{"compound": "Ta2RuPt", "space_group": "C2/m", "method": "r²SCAN", "unscreened intraband plasma energy [eV]": 4.57, "minimum Drude plasma frequency over polarization directions [eV]": 3.45, "energy of the lowest-lying plasmon [eV]": 15.03, "solar absorptance of an opaque sample [%]": 39, "T_vis of a 10 nm film [%]": 18, "width of the photon-energy range with hyperbolic dispersion [eV]": 0.00}
{"compound": "BaLa2Te3", "space_group": "No. 164", "method": "r2SCAN+rVV10", "unscreened intraband plasma energy [eV]": 2.81, "minimum Drude plasma frequency over polarization directions [eV]": 2.03, "energy of the lowest-lying plasmon [eV]": 1.49, "optical transparency window width ΔE above the plasmon [eV]": 0.00, "solar absorptance of an opaque sample [%]": 63, "T_vis of a 10 nm film [%]": 77}
{"compound": "Li3Hg2Tl", "space_group": "P4/mmm", "method": "r²SCAN", "unscreened intraband plasma energy [eV]": 7.86, "minimum Drude plasma frequency over polarization directions [eV]": 7.03, "energy of the lowest-lying plasmon [eV]": 9.79, "localised surface plasmon Q factor (−ε_1/ε_2) for 633 nm light": 1.7, "solar absorptance of an opaque sample [%]": 16, "T_vis of a 10 nm film [%]": 28}
{"compound": "Mg12ZnIn3", "space_group": "No. 123", "method": "r²SCAN", "unscreened intraband plasma energy [eV]": 7.17, "minimum Drude plasma frequency over polarization directions [eV]": 6.67, "energy of the lowest-lying plasmon [eV]": 11.38, "localised surface plasmon Q factor (−ε_1/ε_2) for 633 nm light": 2.1, "solar absorptance of an opaque sample [%]": 15, "T_vis of a 10 nm film [%]": 20}
{"compound": "AgInSn3", "space_group": "No. 12", "method": "r²SCAN", "unscreened intraband plasma energy [eV]": 6.04, "minimum Drude plasma frequency over polarization directions [eV]": 5.59, "energy of the lowest-lying plasmon [eV]": 12.24, "localised surface plasmon Q factor (−ε_1/ε_2) for 633 nm light": 0.93, "solar absorptance of an opaque sample [%]": 20, "T_vis of a 10 nm film [%]": 13}
{"compound": "VMnCoRu", "space_group": "No. 216", "method": "r²SCAN", "unscreened intraband plasma energy [eV]": 2.50, "energy of the lowest-lying plasmon [eV]": 9.86, "solar absorptance of an opaque sample [%]": 37, "T_vis of a 10 nm film [%]": 7, "interband ε_2 averaged over 800–2500 nm": 44}
{"compound": "V2ReSi", "space_group": "No. 40", "method": "r²SCAN", "unscreened intraband plasma energy [eV]": 4.19, "energy of the lowest-lying plasmon [eV]": 22.38, "solar absorptance of an opaque sample [%]": 39, "T_vis of a 10 nm film [%]": 13, "width of the photon-energy range with hyperbolic dispersion [eV]": 0.00, "interband ε_2 averaged over 800–2500 nm": 40}
{"compound": "La3ZnO", "space_group": "No. 74", "method": "r2SCAN+rVV10", "unscreened intraband plasma energy [eV]": 3.00, "minimum Drude plasma frequency over polarization directions [eV]": 2.94, "energy of the lowest-lying plasmon [eV]": 8.28, "localised surface plasmon Q factor (−ε_1/ε_2) for 633 nm light": 0.31, "solar absorptance of an opaque sample [%]": 38, "T_vis of a 10 nm film [%]": 24}
{"compound": "La2Ag2Sn", "space_group": "Immm", "method": "r²SCAN", "unscreened intraband plasma energy [eV]": 3.19, "minimum Drude plasma frequency over polarization directions [eV]": 2.74, "energy of the lowest-lying plasmon [eV]": 11.02, "localised surface plasmon Q factor (−ε_1/ε_2) for 633 nm light": 0.14, "solar absorptance of an opaque sample [%]": 44, "T_vis of a 10 nm film [%]": 29}
{"compound": "BaCaGa3", "space_group": "Cmcm", "method": "r²SCAN", "unscreened intraband plasma energy [eV]": 2.66, "minimum Drude plasma frequency over polarization directions [eV]": 1.93, "energy of the lowest-lying plasmon [eV]": 10.74, "localised surface plasmon Q factor (−ε_1/ε_2) for 633 nm light": 0.06, "solar absorptance of an opaque sample [%]": 52, "T_vis of a 10 nm film [%]": 37}
{"compound": "BaMgGa3", "space_group": "Cmcm", "method": "r²SCAN", "unscreened intraband plasma energy [eV]": 3.34, "minimum Drude plasma frequency over polarization directions [eV]": 2.58, "energy of the lowest-lying plasmon [eV]": 11.16, "solar absorptance of an opaque sample [%]": 47, "T_vis of a 10 nm film [%]": 25, "width of the photon-energy range with hyperbolic dispersion [eV]": 0.00}
{"compound": "SrYMgIn", "space_group": "F-43m", "method": "r²SCAN", "unscreened intraband plasma energy [eV]": 2.91, "energy of the lowest-lying plasmon [eV]": 10.27, "localised surface plasmon Q factor (−ε_1/ε_2) for 633 nm light": 0.25, "solar absorptance of an opaque sample [%]": 43, "T_vis of a 10 nm film [%]": 26, "interband ε_2 averaged over 800–2500 nm": 33}